compound; symmetry; theory; volume [A^3/atom]
FeZr3Ru2Te3; Imm2; r²SCAN+rVV10; 19.9
arsenopyrite-type CoSb2; -; DFT-r2SCAN; 20.1